Simulation summary

Al₆Re (Cmcm), 0.2 at% Re above stoichiometry | RPBE + dilute-defect thermodynamics (remark: the same calculation in r2SCAN missed its lab check on diffusion in compounds; a lower path may exist; may not be converged with the cell's size) | Ea,eff for V_Re-mediated diffusion along [001] at 300 °C (formation + migration) 6.72 eV